crystal  case  method  quadrupole coupling eQVzz/h of ²⁷Al [MHz]  net spin on the atom (in its Voronoi cell) [electrons]
wurtzite AlN  Sc_{Al}–Y_{Al} center, charge -1, spin 1/2, about C1 symmetry, nucleus: Al with 4 N at 1.86 to 1.93 Å, 3.04 Å from the atom with the most spin  DD-PBE0 on HSE06 geometries  -4.03  0.112